1. previously adsorbate-free (110) face of GaAs loaded with 2.2 HF per square nanometer, cell area 1.35 nm²: r²SCAN+rVV10 (remark: from a provisional projection) mean H-As ICOHP (added H bonded to 1 As) -6.12 eV, mean H-As bond order ICOBI (added H bonded to 1 As) 0.94